Calculated properties

crystal & space group & functional & DOS within ~0.2 eV of E$_F$ [states/eV per atom] & spin polarization near the Fermi level [%] & max. atomic spin moment m$_s$ [μB] \\
\hline
Cu$_3$Ag$_2$Co & P-3m1, trigonal & PBEsol & 0.544 & -44.02 & 1.641 \\